CdGeO3 [C2/c]
functional: r2SCAN+D3(BJ)
calculated direct band gap: 2.307 eV

GaRb4I5 [I4], (100) surface, d_slab = 11.2 Å
functional: WC
calculated direct band gap: 3.395 eV

AlTlPo2 [I4/mcm], (100) surface, d_slab = 8.6 Å
functional: HSE06
calculated direct band gap: 1.145 eV

SrY2F8 [C2], (001) surface, 5.1 Å film
functional: HSE06
calculated direct band gap: 8.571 eV

NbAlCN [P3m1], (11-20) surface, d_slab = 6.4 Å
functional: HSE06
calculated direct band gap: 0.880 eV

ZrMgSe2 [P63/mmc]
functional: PBEsol
calculated direct band gap: 0.871 eV

CuC2NH2Br [P-1]
functional: PBEsol
calculated direct band gap: 1.134 eV

RbAlO2 [I-42d], (110) surface, 7.9 Å film
functional: HSE06
calculated direct band gap: 4.301 eV

CdSe [P42/mnm], (001) surface, 10.8 Å film
functional: HSE06
calculated direct band gap: 2.086 eV
experiment: bulk CdSe (P63mc): band gap 1.74 eV (300 K)

SrO2 [Immm], (100) surface, d_slab = 14.7 Å
functional: HSE06
calculated direct band gap: 3.405 eV

CoPSe [Pca21], (010) surface, d_slab = 11.1 Å
functional: HISS
calculated direct band gap: 2.005 eV

GaAuTe3 [P-1], (010) surface, d_slab = 12.8 Å
functional: r2SCAN
remark: doubtful: the gap is so narrow that the bands may be crossed or inverted
calculated direct band gap: 0.165 eV